Calculated properties

With PBEsol (partly with r²SCAN force constants) + T-matrix and Boltzmann transport, we obtain for a substitutional Au impurity at the Si site in 4H-SiC (#186) (4H structure, defect on Si_h with net charge -1 and 2 unpaired electrons, carrier scattering not included, 1e20 defects per cm³, mean over crystal directions) (remark: the same calculation in r2SCAN missed its lab check on dopants that give free carriers; the defect's scattering is probably a little low; leaves out scattering by the defect's spin or reorientation; from a small supercell, whose images affect the defect strongly; rough, as its distortion may be an artifact of one k-point; the force constants are rough; sensitive to a small gap between the defect's levels) a lattice thermal conductivity at 300 K (free paths limited by boundaries to 20 nm) of 22.5 W/(m K), a lattice thermal conductivity at 300 K (free paths limited by boundaries to 100 nm) of 43.0 W/(m K) and a lattice thermal conductivity at 300 K (free paths limited by boundaries to 1000 nm) of 60.6 W/(m K).